Calculated properties

| crystal | symmetry | theory | calculated band gap [eV] |
|---|---|---|---|
| BiGaAl₂O₆ | C2/c | HSE06 | 4.06 |